Computed values

compound  symmetry  case  functional  remark  result
ScAl  No. 221  K substituting for Sc (K_Sc), chemical-potential range limited by precipitation of the pure elements or by vacancies forming spontaneously, without other compounds as competing phases  r²SCAN  not checked against measurements; may not be converged with the cell's size  K impurity formation energy in the Sc-rich limit, referenced to bulk K 3.07 eV; K impurity formation energy in the Al-rich limit, referenced to bulk K 2.08 eV
activated complex in the gas-phase protolytic reaction between MoO(OH)3Cl and H2O that yields MoO(OH)4 and HCl  -  on the singlet potential energy surface  ωB97X-D3(BJ)  -  magnitude of the imaginary wavenumber 248 1/cm; sum of Hirshfeld atomic charges Σq over the fragment from reactant 1 0.06 e
W interstitial in a-Si2N2O  -  averaged over the lowest-energy site in each cell  r²SCAN  not checked against measurements; a learned potential made the glass; the guest binds to a flaw of the glass in some cells  (1+/2+) thermodynamic transition level above the valence band edge 0.67 eV; (0/1+) thermodynamic transition level above the valence band edge 1.57 eV
beta-Ga2O3  No. 12  Pt substituting for Ga (Pt_Ga), charge 0, spin 1/2, on the Ga site with 6 O at a mean 2.00 Å, about C1 symmetry, nucleus: Ga with 6 O at 1.93 to 2.13 Å, 3.13 Å from the atom with the most spin  r²SCAN on HSE06 geometries  the isotropic part lacks core polarization; in a test radical the isotropic part was over 25% off the all-electron value  ⁶⁹Ga isotropic hyperfine coupling -18.0 MHz; Ga-69 dipolar hyperfine constant A_dip (A∥ = A_iso + 2A_dip) 0.23 MHz
atomically adsorbed hydrogen on Ti-covered Al3Ti(110) (Al-terminated, initial Ti coverage 17.9 per nm²)  -  cell cross-section 1.4 nm^2  rev-vdW-DF2  the surface itself rearranges; the program warned about an electronic state  nearest surface Ti distance from adsorbate H 1.95 Å
Al2Ca  No. 227  added Ca atom, having replaced one Al by kick-out, that Al pushed off its site  r²SCAN + defect scattering theory  not checked against measurements; less reliable, as a host atom has left its site  residual resistivity per atomic percent in the dilute limit 25.8 μΩ cm per at.%
amorphous SiO2 with 4.1 OH per nm²  -  N atom (in C2H6NSb; bonded to 2 C and Sb) of the adsorbed product of the step O-H* + O-Sb(NMe2)2* → (O)2Sb(NMe2)* + HNMe2 (earlier: Sb(NMe2)3 binds at O-H and loses NMe2 as HNMe2), coverage 0.69 per nm²  HSE06 ΔSCF on r²SCAN+rVV10 geometries  not checked against measurements; one small patch, and a learned potential made the glass; the surface is metastable, as it has a lower form; the product may have lower forms; less sure, as electrons probably drifted into a level that the hole pulls down  core-level N 1s binding-energy shift (relative to N bonded to 2 C and Sb in gaseous Sb(NMe2)3) 0.55 eV
reaction TaCp2N* → TaCpN* + (Cp)* on N-terminated ε-TaN(10-11)  -  -  r²SCAN+rVV10//rev-vdW-DF2  this method puts whole depositions too far uphill; an adsorbate's ring lies on the surface, and has nearly left its metal  reaction energy with each species adsorbed separately -0.80 eV
a-InZnO (In:Zn = 1:5)  -  Zn atom (bonded to 4 O; 3.02 Å from the defect) at interstitial H (charge -1; as a hydroxyl; nearest metals Zn at 2.4 Å, Zn at 2.6 Å, Zn at 2.7 Å, Zn at 2.9 Å and Zn at 3.0 Å)  HSE06 on r²SCAN geometries  such values missed their lab check; a learned potential made the glass; it may ionize in a larger cell; metals trap two of the electrons, and in HSE06 such forms are almost never as stable as charge +1  ⁶⁷Zn quadrupolar coupling constant C_Q 14.2 MHz
bare TiN(100) surface  -  one impact of a neutral 50 eV Ar atom, incident normally, aim point 0.1 Å from the uppermost atom, N, path passing top-level N at 0.10 Å and Ti 2.2 Å below the top at 0.10 Å, slab at 0 K, depth is distance below the host's highest atom, negative above it  r²SCAN molecular dynamics  one trajectory, not a mean  projectile dNN (t = 26.3 fs) 1.46 Å; projectile dNN (t = 48.5 fs) 2.12 Å; projectile dNN (t = 112.3 fs) 2.50 Å; projectile dNN (t = 143.1 fs) 2.78 Å; projectile dNN (t = 167.1 fs) 3.17 Å; projectile dNN (t = 191.2 fs) 3.80 Å
reaction Rh(EtCp)(cod)* → Rh(EtCp)* + cod* on Rh(111) precovered with 10.2 H per nm²  -  1.57 nm² cell, cod: 1,5-cyclooctadiene  harmonic transition-state theory on r²SCAN+rVV10//rev-vdW-DF2  the same calculation in rev-vdW-DF2 missed its lab check on clean surfaces' barriers; DFT didn't follow the whole path; the slab's lower magnetic state isn't used; may be too fast, as any rise to the separated fragments isn't counted  log10 kf(200 °C) in s⁻¹ -1.6; log10 kf(300 °C) in s⁻¹ 1.1; log10 kf(400 °C) in s⁻¹ 2.9
4H-SiC  No. 186  pair made of vanadium substituting for Si and P substituting for Si, 4H polytype, charge 0, spin 1, on the quasi-cubic site of Si and the quasi-cubic site of Si, about C1 symmetry, nucleus: V with 4 C at 2.01 to 2.06 Å, part of the defect and with the most spin  DD-PBE0 on HSE06 geometries  not checked against measurements; the sign means little, as η is near 1  vanadium-51 quadrupolar coupling CQ 1.18 MHz
N-site-doped InN (P63mc, [Te]/([Te]+[N]) = 6.25%, N_Te = 2.0×10²¹ cm⁻³)  -  neutral dopants arranged periodically, fixed undoped r2SCAN cell, without spin-orbit interaction  r²SCAN  the same calculation in HSE06 missed its lab check  rigid-band blue shift of the absorption edge of the undoped host at the same electron density 2.332 eV; m*e,opt of the undoped host in the RBA at matched carrier density 0.576 m0; unscreened free-carrier plasma energy from rigid filling of the undoped host's conduction bands to the same electron concentration 2.19 eV
reaction of HF with GeH2F–SiH3 (model compound for SiGe) that cleaves the Ge–Si linkage in aqueous solution  -  3 additional explicit water molecules, 1 M etchant, direct pathway without adduct formation  PBE0-D3(BJ)/SMD//B3LYP-D4  this method missed its lab check  ΔG(separated reactants → reactant complex) at 25 °C 24.4 kJ/mol; Gibbs energy of activation Δ‡G with respect to the separate reactants (Ge-F forms as Ge-Si breaks, transfer of 3 H, T = 25 °C) 157.1 kJ/mol; Gibbs free energy of the product complex relative to the separated reactants at 25 °C 12.8 kJ/mol
GaP  -  technetium incorporated on the gallium sublattice, charge -1, spin 1/2, about C3v symmetry, nucleus: Ga with 4 P at 2.37 Å, 3.81 Å from the atom with the most spin, mean of 6 alike  DD-PBE0 on HSE06 geometries  -  integrated spin magnetization in the atom's Voronoi volume 0.004 electrons
CuCl(110)  -  ligand transfer Cl* + HCOOH → HCOO* + HCl, which hands HCOO to a top Cu atom (originally bonded to 3 Cl), 1.60 nm² cell  r²SCAN+rVV10  the whole slab distorted, so it may not be the real surface  O-Cu separation at the saddle point (bond formed in the reaction) 2.14 Å; H-Cl separation at the saddle point (bond formed in the reaction) 1.35 Å; H-O separation at the saddle point (bond broken in the reaction) 1.58 Å; length of the shortest of 3 scissile Cl-Cu bonds in the transition-state geometry 2.52 Å; length of the longest of 3 scissile Cl-Cu bonds in the transition-state geometry 4.44 Å; ω_imag at the TS, lower bound on its absolute value 130 1/cm
tetragonal (P42/nmc) HfO2 with Y on 6.25% of the cation sites and compensating vacancies on 1.56% of the O sites, with the dopants filling adjacent cation planes in turn, normal to the polar phase's c axis  -  stress-free, Hf30Y2O63 cell  r²SCAN  the same calculation in r2SCAN+rVV10 missed its lab check  ΔE relative to the polar Pca2_1 phase 40.5 meV per formula unit
amorphous GeO2  -  one HF molecule, at one cell's bottleneck, centred 1.33 Å from the nearest atom of the undisturbed glass, closest contact H to O 1.31 Å  transition-state theory on r²SCAN+rVV10  not checked against measurements; a learned potential made the glass; the gas reacts beyond the saddle; one of the path's saddles is unconfirmed, so the barrier may be too low; uncertain by an order of magnitude or more; a real film may be far more permeable  decimal logarithm of the permeability P (mol m⁻¹ s⁻¹ Pa⁻¹) of that simulation cell in the dilute-gas limit at 200 °C -17.1; decimal logarithm of the permeability P (mol m⁻¹ s⁻¹ Pa⁻¹) of that simulation cell in the dilute-gas limit at 400 °C -16.6
fluorinated (-111) facet of m-HfO2 (θ_F = 18.3 nm⁻²)  -  C atom (bonded to 2 F and C; one of 2 alike) of intact adsorbed hexafluorobutadiene, areal coverage of 0.76 per square nanometer  HSE06 ΔSCF on r²SCAN+rVV10 geometries  its lab check passed, but had no case like this; the surface is metastable, as it has a lower form  C 1s core ionization energy (relative to the vacuum level of the surface with no adsorbate, calibrated using one experimental peak) 295.81 eV
β-Si3N4(10-10) with NH2 and NH coverages of 4.5 and 4.5 nm⁻²  -  etch step (*N)3Si(OH) + H2O(g) + H2O(g) → (*N)2Si(OH)2 + *NH + H2O(g) (H2O breaking the Si-N back bond, with a second H2O as the proton's relay), supercell cross-section 1.32 nm²  RPBE//r²SCAN+rVV10  r2SCAN+rVV10 missed its lab check on barriers  activation energy from the adsorbed state 2.98 eV; ETS (relative to separated reactants) 2.50 eV; Ea,rev (from adsorbed products) 1.72 eV
the aqueous reaction CH3C(O)OOH + Si(OH)3(Si(GeH3)3) → CH3COOH + Si(OH)3(OSi(GeH3)3)  -  undissociated molecules at 1 mol/L in pure water, no explicit solvent  LC-ωPBE-D3(BJ)/SMD//B3LYP-D4  checked against only a few measurements  reaction free energy at 25 °C -508.2 kJ/mol
SiHCl2 adsorbed on Si-terminated C54-TiSi2(111) precovered with 3.9 (Cp) per nm²  -  cell cross-section 1.82 nm^2  rev-vdW-DF2  the layer has a lower arrangement that the search missed  total net Bader charge summed over the adsorbate atoms -0.53 e; ΔΦ (after minus before adsorption) 0.16 eV; ω_max of the adsorbate (harmonic) 2137 1/cm
CH3NC(CH3)N_ad → CH3CNCH3_ad + N_ad on the (010) facet of ScSi terminated by both Sc and Si (axis lengths c < a < b)  -  -  harmonic transition-state theory on RPBE//rev-vdW-DF2  -  log10(k_rev/s⁻¹) at 300 °C, per site at unit coverages 6.2
SiGe (F-43m) with Pb on 1.56% of the Si sites (3.7×10²⁰ cm⁻³)  -  ordered alloy, periodic array of neutral dopants, at the undoped r2SCAN lattice, no spin-orbit coupling  HSE06 on r²SCAN geometries  not checked against measurements  doped-to-undoped conduction band velocity ratio at the filling level for one electron per dopant, corrected for supercell band folding 1; unfolded CB spectral weight at EF assuming 1 e⁻ per dopant 98 %; Pb character of the CB (at EF for 1 e⁻ per dopant) 1.0 %; projected weight of the undoped conduction band on the atom to be replaced, at the level one electron per dopant would reach 0.7 %
AlOF in the amorphous phase  -  ligand transfer F* + AlCl3 → Cl* + AlFCl2, which hands Cl to a top Al atom (originally bonded to 4 F and 2 O), 1.39 nm^2 surface supercell  RPBE//r²SCAN+rVV10  r2SCAN+rVV10 missed its lab check on barriers; a higher saddle may lie on the way; one site of one small amorphous model; the saddle covers only part of the step; the saddle may be that of another motion; the starting site has a lower form  activation energy from the adsorbed state 0.95 eV; ETS relative to the separated reactants 0.45 eV; reverse activation barrier relative to the adsorbed products 1.16 eV
Ir(cyclo[CCH2CH2CHCHCH2CH2CH])Cp on the Ir(100) surface  -  -  rev-vdW-DF2  an adsorbate's ring lies on the surface, and has nearly left its metal  total net Bader charge summed over the adsorbate atoms 0.00 e; work function change upon adsorption at one adsorbate per 1.86 nm² -1.26 eV; ω_max of the adsorbate (harmonic) 3036 1/cm
gas-phase oxidative addition of H2S to Ru(CO)4 to form RuH(SH)(CO)4  -  -  ωB97M-V//ωB97X-D3(BJ)  this method missed its lab check on activation energies  H(TS) − H(separated reactants) at 298 K on the singlet (S = 0) surface -32.7 kJ/mol
aqueous cleavage of the Ge-N bond of Ge(OH)3-NHGeH3 (a cluster model of germanium oxynitride) by H2O2 (keeping its O-O bond)  -  3 additional explicit water molecules, 1 M etchant, associative mechanism  r²SCAN-D4/SMD//B3LYP-D4  this method missed its lab check; the change with temperature is unreliable  decadic logarithm of the Eyring–Polanyi rate per bond in s⁻¹ at 80 °C with etchant at 1 mol dm⁻³ 6.3
Dy2O3  Ia-3  Cu on Dy's site, on the 8a site with 6 O neighbours at a mean 2.28 Å  DD-RSH-CAM  -  distance between Cu and its nearest neighbor O in the -1 charge state 2.07 Å; off-centre displacement of the Cu atom at charge -1 0.00 Å; distance between Cu and its nearest neighbor O in the -2 charge state 2.14 Å; off-centre displacement of the Cu atom at charge -2 0.58 Å
W2C  No. 162  Cr in an interstitial position (Cr_i)  optB86b-vdW on r²SCAN geometries  not checked against measurements  E_sol(Cr) vs. bulk Cr 3.90 eV
adsorbate-free W (110) facet  -  F atom (bonded to W of the surface) of reacted hexafluorobutadiene (split into 3 × F (on W) and C4F3 (on W)), areal coverage of 0.88 per square nanometer  PBEsol ΔSCF on r²SCAN+rVV10 geometries  not checked against measurements; other products may be lower  ΔEB(F 1s) + Φ(adsorbate-free surface), relative to gaseous C4F6 F bonded to C at 1.31 Å -6.00 eV
Ca at the Σ5 (310)[001] symmetric tilt grain boundary in fcc Cu  -  one solute atom per 0.81 nm²  r²SCAN  only its sign was checked against measurements  Rice-Wang change in work of separation per solute atom, solute left in its as-cleaved position (negative if embrittling) -0.66 eV; change in ideal work of separation per area, solute remaining where cleavage leaves it -0.13 J/m2